Calculations on TiTa2V6 (space group P-3m1) with PBE yield a formation energy of -0.04 eV/atom.

With r2SCAN, we obtain for AlMg<sub>2</sub>CaN<sub>3</sub> (space group P6<sub>3</sub>mc) a formation energy of -1.11 eV/atom.

With HSE06, we obtain for KFeS<sub>2</sub> (potassium dithioferrate) (space group C2/c) a formation energy of -1.03 eV/atom.

With r2SCAN, we obtain for Zn<sub>3</sub>Cs<sub>2</sub>N<sub>2</sub>S (space group P2<sub>1</sub>) a formation energy of -0.38 eV/atom.

Measurements on LiAlSiO4 (eucryptite) find a formation enthalpy of -2115 kJ/mol (298 K). Calculations on LiAlSiO4 (space group R3) with r2SCAN yield a formation energy of -2.99 eV/atom.

With HSE06, we obtain for PtSi<sub>4</sub>P<sub>2</sub> (space group Cm) a formation energy of -0.39 eV/atom.

In experiments on NbO2 (I41/a), the formation enthalpy is -796.2 kJ/mol, or -2.751 eV/atom (298 K). With r2SCAN, we obtain for NbO<sub>2</sub> (niobium dioxide) (space group Pbca) a formation energy of -2.78 eV/atom.

Calculations on SnNa<sub>2</sub>S<sub>3</sub> (space group C2/m) with PBE yield a formation energy of -0.86 eV/atom.